Calculated properties

SiFCH3* dissociation to SiCH3* + F* on Ni-terminated δ-Ni2Si(100) (cell axes ordered b < a < c) was studied in rev-vdW-DF2 (remark: this method missed its lab check), where its activation barrier relative to the adsorbed reactant equals 0.80 eV.
Within RPBE//rev-vdW-DF2, the reaction CH2CF2* → CHCF2* + H* on Ir(111) is found to have an activation barrier relative to the adsorbed reactant of 0.44 eV and a transition-state energy referenced to the vapor-phase reactant of -0.12 eV.
the reaction CH3CH2OH* → CH2CH2OH* + H* on Ru(0001) precovered with 1.9 (EtCp) per nm² (1.59 nm² cell) was studied in optB88-vdW//rev-vdW-DF2 (remark: the same calculation in rev-vdW-DF2 missed its lab check on clean surfaces' barriers), where its activation barrier relative to the adsorbed reactant equals 0.99 eV and its reverse reaction barrier with respect to separately adsorbed products equals 1.05 eV.
Within RPBE//rev-vdW-DF2, BN(CH3)2* → N(CH3)2* + B* on W(110) is found to have an activation barrier relative to the adsorbed reactant of 1.29 eV.
Within r²SCAN+rVV10//rev-vdW-DF2, Al(CH3CH(CH2)CH3)3Cl* → Al(CH3CH(CH2)CH3)3* + Cl* on the Al/Ni-terminated NiAl(110) surface (remark: the same calculation in rev-vdW-DF2 missed its lab check) is found to have an activation barrier relative to the adsorbed reactant of 0.52 eV.
SiHF3* → SiF3* + H* on the Si-terminated C54-TiSi2(111) surface was studied in optB88-vdW//rev-vdW-DF2 (remark: the same calculation in rev-vdW-DF2 missed its lab check; a pose with a barely broken bond is lower; DFT didn't follow the whole path), where its activation barrier relative to the adsorbed reactant equals 0.31 eV.
Within optB88-vdW//rev-vdW-DF2, the decomposition of CHC* into C2* and H* over Ni/Si-terminated NiSi(010) (lattice constants ordered b < a < c) (remark: the same calculation in rev-vdW-DF2 missed its lab check; the surface itself rearranges) is found to have an activation barrier relative to the adsorbed reactant of 1.05 eV.
Within optB88-vdW//rev-vdW-DF2, CH3CH(CH)NCHCNC(CH2)CH2* → CH3CH(C)NCHCNC(CH2)CH2* + H* on Ni(111) (remark: the same calculation in rev-vdW-DF2 missed its lab check) is found to have an activation barrier relative to the adsorbed reactant of 0.63 eV.